compound, space group, theory, result
orthorhombic MoCrP2, Imm2, r2SCAN meta-GGA, mass density 6.41 g cm⁻³; cohesive energy of the solid 4.48 eV atom⁻¹; density of states at the Fermi energy 0.466 per eV per atom
monoclinic K2Sn3S6, C2/m, r²SCAN+rVV10, mass density 3.59 g cm⁻³; cohesive energy of the solid 3.60 eV atom⁻¹